Simulation summary

With DFT-r2SCAN, we obtain for an O atom (bonded to 4 Zn; 3.44 Å from the defect) at an O vacancy (charge +2; the missing O was bonded to 1 In and 3 Zn; nearest metals Zn at 2.4 Å, In at 2.4 Å, Zn at 2.5 Å, Zn at 2.7 Å and Zn at 2.9 Å) in amorphous ternary oxide containing indium and zinc in a mole ratio of 1 to 3 (remark: such values missed their lab check; a learned potential made the glass) a C_Q(¹⁷O) of -2.14 MHz and an electric field gradient asymmetry parameter of 0.48.

Calculations on an O atom (bonded to 4 In; 3.92 Å from the defect) at an O vacancy (charge +2; the missing O was bonded to 4 In; nearest metals In at 2.3 Å, In at 2.7 Å, In at 2.7 Å, In at 2.9 Å and In at 3.5 Å) in amorphous ternary oxide containing indium and zinc in a mole ratio of 5 to 1 with DFT-r2SCAN (remark: such values missed their lab check; a learned potential made the glass; includes a lasting rearrangement of the glass) yield a C_Q(¹⁷O) of -2.20 MHz and an electric field gradient asymmetry parameter of 0.22.